DFT results

HSE06 ΔSCF gives an O atom (bonded to 2 Al at 1.77 to 1.93 Å and 1 Zr at 2.15 Å; 2.4 Å from the defect's centre; 1.0 Å into the amorphous Al2O3 from the interface) at interstitial H (charge -1; 2.3 Å into the amorphous Al2O3 from the interface) in a stack of layer of (100)-oriented o-Hf₀.₅Zr₀.₅O₂ with an amorphous Al₂O₃ underlayer (remark: atoms' shifts narrowly missed their lab check; one small model of the interface; the alloy is an ordered stand-in; includes a wider rearrangement of the stack; atoms move off their sites; includes this model's interface dipole) a core-level O 1s binding-energy shift (relative to the mean line inside the orthorhombic Hf0.5Zr0.5O2 without the defect) of -0.10 eV. LAK ΔSCF on r2SCAN geometries predicts that an O atom (neighbours Zn at 2.00 Å (which has 4 O), In at 2.05 Å (5 O), In at 2.14 Å (5 O), Zn at 2.18 Å (4 O)) in a-InGaZnO₄ (low density, 5.24 g/cc) (pristine, quenched model 8) (remark: not checked against measurements; a learned potential made the glass) has a core-level O 1s binding-energy shift (relative to its element's mean in the defect-free film) of -0.15 eV. r2SCAN ΔSCF on HSE06 geometries predicts that an O atom (bonded to 2 Si at 1.61 to 1.62 Å with an angle of 156°; 3.7 Å from the defect's centre; 2.1 Å into the amorphous SiO2 from the interface) at a Si dangling bond (backed by three Si) (charge 0; spin moment 1 μB; 0.9 Å into the Si from the interface) in a stack of SiO2 on Si(001) under 1.5% biaxial tension (remark: atoms' shifts narrowly missed their lab check; one small model of the interface; the mean of any spin-split line) has a core-level O 1s binding-energy shift (relative to the same atom without the defect) of 0.02 eV. HSE06 ΔSCF on HSE06+D3(BJ) geometries gives an O atom (bonded to 2 Al at 1.71 to 1.72 Å with an angle of 116°; 1.4 Å into the amorphous Al2O3 from the interface) in a stack of a-Al₂O₃/ML-MoS₂ (remark: atoms' shifts narrowly missed their lab check; one small model of the interface) a core-level O 1s binding-energy shift (relative to the mean line inside the amorphous Al2O3) of -0.82 eV. RPBE ΔSCF on r2SCAN+rVV10 geometries predicts that an O atom (bonded to C, and to 2 Mo of the surface) of intact adsorbed CO on clean Mo(110) (adsorbate coverage of 0.89 per nm²) (remark: not checked against measurements) has a core-level O 1s binding-energy shift (relative to O bonded to C in gaseous CO, after adding the adsorbate-free surface's work function) of -6.45 eV. r2SCAN ΔSCF on r2SCAN+rVV10 geometries gives an O atom (bonded to C, and to Si of the surface; O-C 1.31 Å, O-surface Si 1.83 Å) of intact adsorbed Mo(CO)6 on pristine p(2×2)-reconstructed Si(100) with buckled dimers (adsorbate coverage of 0.85 per nm²) (remark: not checked against measurements; at best metastable, as a reacted form is lower; less sure, as electrons probably drifted into a level that the hole pulls down) a core-level O 1s binding-energy shift (relative to O bonded to C in gaseous hexacarbonylmolybdenum) of -2.51 eV and a final-state (screening) part of the O 1s shift (relative to O bonded to C in gaseous hexacarbonylmolybdenum) of -2.24 eV. PBEsol ΔSCF on r2SCAN+rVV10 geometries predicts that an O atom (in CH2O; bonded to C, and to Si of the surface) of reacted HCHO (turned into CH3O2 (with OH from the slab, on Si)) on α-cristobalite SiO₂(101) surface with 4.9 single silanol groups per nm² (adsorbate coverage of 0.61 per nm²) (remark: not checked against measurements; other products may be lower) has a core-level O 1s binding-energy shift (relative to O bonded to C in gaseous HCHO) of -1.48 eV. HSE06 ΔSCF on r2SCAN geometries predicts that an O atom (neighbours In at 2.08 Å (which has 5 O), In at 2.15 Å (5 O), In at 2.15 Å (5 O), In at 2.42 Å (6 O)) in amorphous In-Ga mixed oxide with a molar In-to-Ga ratio of 2:1 (pristine, quenched model 1) (remark: not checked against measurements; a learned potential made the glass) has a core-level O 1s binding-energy shift (relative to its element's mean in the defect-free film) of -0.23 eV. HSE06 ΔSCF predicts that an O atom (bonded to 2 Si at 1.65 to 1.66 Å with an angle of 137°; 2.4 Å from the defect's centre; 0.1 Å into the Si from the Si/SiO2 interface at the channel's upper face) at a Si dangling bond (backed by two Si and one O) with added Br (charge 0; 0.2 Å into the Si from the Si/SiO2 interface at the channel's upper face) in a stack of HfO₂/SiO₂/Si(001) (remark: atoms' shifts narrowly missed their lab check; one small model of the interface) has a core-level O 1s binding-energy shift (relative to the same atom without the defect) of 0.18 eV. LAK ΔSCF on r2SCAN geometries predicts that an O atom (neighbours Ga at 1.87 Å (which has 4 O), In at 2.13 Å (4 O), In at 2.16 Å (5 O); 2.76 Å from the defect) at an O vacancy (charge 0; the missing O was bonded to 1 In, 1 Ga and 2 Zn; nearest metals Ga at 1.7 Å, Zn at 1.9 Å, Zn at 2.0 Å, In at 2.9 Å and Ga at 3.2 Å) in amorphous oxide with a metal composition of In:Ga:Zn = 4:2:3 (remark: not checked against measurements; a learned potential made the glass) has a core-level O 1s binding-energy shift (relative to its element's mean in the defect-free film) of -0.12 eV. r2SCAN ΔSCF gives an O atom (bonded to 2 Al at 1.79 to 1.93 Å and 2 W at 2.25 to 2.27 Å; 1.9 Å into the amorphous Al2O3 from the electrode's outer plane) in a stack of W(110)–amorphous Al₂O₃–W(110) junction with O added at an areal density of 6.2 nm⁻² (remark: atoms' shifts narrowly missed their lab check; one small model of the interface; the stack has a lower, rebuilt form; the shift's zero is unsure by a few tenths of an eV) a core-level O 1s binding-energy shift (relative to the mean line 3 to 5.5 Å from the metal in the amorphous Al2O3) of -0.93 eV. HSE06 ΔSCF predicts that an O atom (bonded to 2 Si at 1.64 to 1.65 Å with an angle of 127°; 6.2 Å into the amorphous SiO2 from the interface) in a stack of layer of (100)-oriented o-HfO₂ with an amorphous SiO₂ underlayer (remark: atoms' shifts narrowly missed their lab check; one small model of the interface; includes this model's interface dipole) has a core-level O 1s binding-energy shift (relative to the mean line inside the orthorhombic HfO2) of 1.85 eV.